Calculated properties

Compound	Case	Functional	Remark	Result
oxygen–nitrogen-vacancy complex in the vicinity of the Si(001)–Si3N4 interface	0.3 Å from interface 1 on the amorphous Si3N4 side	r2SCAN	one site in one model; the defect moves or rebonds away from this site; includes a wider rearrangement of the stack; not checked against measurements	energy gain on capture of a free O atom (positive if bound) without change of the charge state -1 7.42 eV
the gas-phase abstraction Rh(EtCp)(cod) + CH3 → Rh(cyclo[C(CHCH3)CHCHCHCH])(cod) + CH4	cod: 1,5-cyclooctadiene	PW6B95-D3(BJ)//ωB97X-D3(BJ)	the same calculation in ωB97M-V missed its lab check on transition metals' reaction enthalpies	enthalpy change of the reaction at 298 K -78.4 kJ mol⁻¹